Computed values

When the F-vacancy pair (F_O–Vac_O) in hexagonal lanthanum oxide (space group P-3m1) (charge -3, spin 1, on the O site with 6 La at a mean 2.73 Å and the O site with 4 La at a mean 2.39 Å, about C1 symmetry, nucleus: La with 6 O at 2.41 to 2.94 Å, 3.71 Å from the atom with the most spin) is calculated with HSE (remark: the ground state is unsure), the atomic spin population (Voronoi partitioning) is 0.109 electrons, the integrated p spin density inside the atomic PAW sphere is 0.005 electrons, the atomic d spin population ρd (PAW sphere) is 0.042 electrons and the f-electron spin density integrated over the atomic PAW sphere is 0.006 electrons.
When F on C's site next to Sc on Si's site in 4H-SiC (space group P63mc) (4H polytype, charge -1, spin 1/2, on the hexagonal site of Si and the quasi-cubic site of C, about Cs symmetry, nucleus: F with 1 Si at 1.61 Å and 1 Sc at 2.02 Å, part of the defect, 2.02 Å from the atom with the most spin) is calculated with HSE, the atomic spin population (Voronoi partitioning) is 0.052 electrons and the integrated p spin density inside the atomic PAW sphere is 0.022 electrons.